DFT results

orthorhombic CaMg₂CdTeSe₃ (#71); r²SCAN (remark: doubtful: the cell and its end members may not have kept one structure); mixing energy relative to CaMg₂CdSe₄ and CaMg₂CdTe₄ in the I4/mmm structure: 36.81 meV per atom